Compound & Symmetry & Method & Volume-normalised absorption cross-section of a small spherical particle in water over 400–700 nm [μm²/μm³] & Volume-normalised absorption cross-section of a small spherical particle in water over 700–1350 nm [μm²/μm³] \\
\hline
GaHf$_{9}$In$_{2}$ & P4/mmm & DFT-r2SCAN & 15 & 3.9 \\